[r²SCAN+rVV10] InScY6N8 (space group C2/m, No. 12): computed energy gap = 0.92 eV
[r²SCAN] NiIrGeSi (space group Pmn21, No. 31): computed energy gap = 0.00 eV